Calculated properties

| crystal | symmetry | system | theory | ¹¹⁹Sn isomer shift [mm/s] |
|---|---|---|---|---|
| tetragonal Ba$_{5}$NaRbSc$_{4}$Sn$_{4}$ | I4mm, tetragonal | element: Sn | r2SCAN+rVV10, calibrated | 1.80 |
| Mg8MoSn7Sb15I | P1 | element: Sn | r2SCAN+rVV10, calibrated | 2.02 |